First-principles data

We ran PBEsol on N3Nb2V [P-6m2] (at 16 GPa) and found that its density of states within about 0.2 eV of the Fermi level is 0.145 states/eV per atom.

We ran r2SCAN+D3(BJ) on GaAl4P5 [R3m] and found that its static permittivity is 9.8.

When LN-type zinc metastannate is calculated with PBE, the energy of formation is -1.55 eV/atom.

When CdZnCl4 [I-4] (-1.5% biaxial strain in the (100) plane) is calculated with PBEsol, the calculated band gap is 3.46 eV.

We ran LDA on Zn8S7Se [P3m1] (+3% uniaxial strain along [0001]) and found that its lattice constant a is 3.738 Å, its lattice constant c is 25.38 Å, its density is 4.467 g/cm³, its mean distance to the nearest neighbour is 2.311 Å, its shortest distance from Se to its first shell of neighbours is 2.374 Å and its longest distance from Se to its first shell of neighbours is 2.440 Å.

When Al2CS [R3m] is calculated with PBEsol, the hole mass (harmonic mean over directions) is 0.482 m_e.

When CdGa4O8Zn [F-43m] (-1.2% biaxial strain in the (110) plane) is calculated with LDA, the mean electron mass is 0.22 m_e.

When GeN8Si4Zr [Pm] (-1.2% biaxial strain in the (001) plane) is calculated with PBE (remark: doubtful), the hole mass (harmonic mean over directions) is 1.406 m_e.